Simulation summary

Q: What does r2SCAN give for N_i in monoclinic HfO2 in P2_1/c, No. 14 (net spin 1 μB at charge -2 and 0 μB at charge -3) (remark: one charge is never the lowest (negative U); the same atoms are lower as another defect; the carrier changes its orbital on the way; the host also self-traps holes; such barriers missed their lab check, and real ones can be far lower)?
A: The hole capture barrier from Marcus theory (initial charge state -3) is 0.07 eV.

Task: estimate the r2SCAN result for interstitial Fe in diamond cubic Si in Fd-3m (net spin 3 μB at charge +1 and 2 μB at charge 0) (remark: this level is far from its measurements; such barriers missed their lab check, and real ones can be far lower).
Answer: Marcus-theory energy barrier to electron capture, initial charge +1 0.95 eV and hole capture barrier from Marcus theory (initial charge state 0) 0.01 eV

Q: What does DD-r²SCAN give for Ru_i in α-Al2O3 in R-3c, No. 167 (net spin 1 μB at charge +3 and 0 μB at charge +2, in a metastable form at charge +2) (remark: such barriers missed their lab check, and real ones can be far lower)?
A: The hole capture barrier from Marcus theory (initial charge state +2) is 1.09 eV.

Task: estimate the HSE06 result for Rh_i in 4H-SiC in P6_3mc, No. 186 (net spin 1 μB at charge 0 and 0 μB at charge -1) (remark: other motions may carry the capture; the carrier changes its orbital on the way; such barriers missed their lab check, and real ones can be far lower).
Answer: Marcus-theory energy barrier to electron capture, initial charge 0 0.25 eV

Task: estimate the HSE06 result for As_O in beta-Ga2O3 (on the O site with 3 Ga neighbours at a mean 1.91 Å, net spin 0 μB at charge +1 and 1 μB at charge 0, in a metastable form at charge +1) (remark: a lower electronic state was found; one charge is never the lowest (negative U); one vibration describes it poorly; the host also self-traps holes; from an extrapolated curve; such barriers missed their lab check, and real ones can be far lower).
Answer: hole capture barrier from Marcus theory (initial charge state 0) 0.14 eV

Q: What does HSE06 give for the Mg_Si-Sn_Si associate in quartz (SiO2) in P3_221, No. 154 (net spin 2 μB at charge +2 and 1 μB at charge +1, in a metastable form at charge +1) (remark: it has rearranged away from the named sites; the same atoms are lower as another defect; a real capture probably passes through an excited state; from an extrapolated curve; such barriers missed their lab check, and real ones can be far lower)?
A: The hole capture barrier from Marcus theory (initial charge state +1) is 0.17 eV.

Q: What does HSE06 give for V_Zn in wurtzite ZnO in P6_3mc, No. 186 (net spin 3 μB at charge +1 and 2 μB at charge 0) (remark: other motions may carry the capture; the carrier moves to other atoms on the way, and a lower barrier may exist; such barriers missed their lab check, and real ones can be far lower)?
A: The Marcus-theory energy barrier to electron capture, initial charge +1 is 1.08 eV.

Task: estimate the r2SCAN result for Re_Ga in wurtzite GaN in P6_3mc, No. 186 (net spin 0 μB at charge +4 and 1 μB at charge +3) (remark: an unsure charge correction; one charge would lose its carrier to a band; such barriers missed their lab check, and real ones can be far lower).
Answer: Marcus-theory energy barrier to electron capture, initial charge +4 1.96 eV, classical hole trapping barrier from configuration-coordinate potential energy curves, defect charge +3 before capture 0.25 eV and hole capture barrier from Marcus theory (initial charge state +3) 0.25 eV

Task: estimate the r2SCAN result for V_In in bixbyite In2O3 in Ia-3, No. 206 (on the In site with 6 O neighbours at a mean 2.19 Å, net spin 3 μB at charge +2 and 2 μB at charge +1) (remark: the same atoms are lower as another defect; the spin is unsure; one charge would lose its carrier to a band; from an extrapolated curve; such barriers missed their lab check, and real ones can be far lower).
Answer: Marcus-theory energy barrier to electron capture, initial charge +2 1.10 eV

Q: What does HSE06 give for the V_N-V_Si associate in beta-Si3N4 (on the N site with 3 Si neighbours at a mean 1.73 Å, net spin 2 μB at charge +1 and 1 μB at charge 0) (remark: such barriers missed their lab check, and real ones can be far lower)?
A: The hole capture barrier from Marcus theory (initial charge state 0) is 0.01 eV.